{"formula": "interstitial Ga near the a-HfO2/a-InGaZn4O7 interface", "case": "distance to interface 2 = 0.1 Å, in a-HfO2, CN(O) = 5 at q = +3, CN(O) = 5 at q = +1", "xc": "HSE06", "remark": "one site in one model; a metastable level; this method missed its lab check", "(+2/+1) charge transition level above the VBM of amorphous InGaZn4O7 [eV]": 2.11, "trap level (+2/+1) below EC of a-InGaZn4O7 [eV]": 0.37, "(+2/+1) charge transition level above the VBM of amorphous HfO2 [eV]": 2.12, "trap level (+2/+1) below EC of a-HfO2 [eV]": 3.43}
{"formula": "N-on-O substitutional defect near the amorphous Al2O3/amorphous InGaZn4O7 heterointerface", "case": "z = 6.4 Å into amorphous InGaZn4O7, with z = 0 at interface 1", "xc": "r²SCAN", "remark": "one site in one model; a metastable level in HSE06; the glass itself may hold the carrier; includes a wider rearrangement of the stack; the same calculation in HSE06 missed its lab check", "(+3/+2) charge transition level above the VBM of amorphous InGaZn4O7 [eV]": 0.42}